DFT results

Ag₂Li₂S₄Ti [I4̄2m] by HSE06 -> calculated band gap 2.50 eV
CoMnS₂ [P3m1] by r2SCAN -> calculated band gap 0.84 eV
BKNa₂O₃ [Pmmn] by HSE06 -> calculated band gap 4.68 eV
Rb2KScF6 [P21/c] by HSE06 -> calculated band gap 8.90 eV
AuCsS₂Zn [Cmme] by DD-RSH-CAM with spin-orbit coupling -> calculated band gap 3.30 eV
BiCu₂F₈Rb [I422] by HSE06 -> calculated band gap 4.72 eV
Ga₂HfIr [Cmcm] by r2SCAN -> calculated band gap 0.00 eV
Ga2HfBr6 [P-31m] by GW (G₀W₀@r²SCAN) -> calculated band gap 3.87 eV
pyroxene CaGe₂NiO₆ by r²SCAN+U -> calculated band gap 3.31 eV
As₄CaNaNi₄ [P4/nmm] by r²SCAN+rVV10 -> calculated band gap 0.00 eV
F₂OTe [P4₁] by HSE06 -> calculated band gap 5.91 eV
AcBa₂O₆Ta [C2/m] by HSE06 -> calculated band gap 5.11 eV